DFT (LDA) gives a thin film exposing the (11-20) face of K2CuCoH6 (~11 Å thick, indexed on the ordered crystal's axes) a calculated smallest direct gap of 0.959 eV.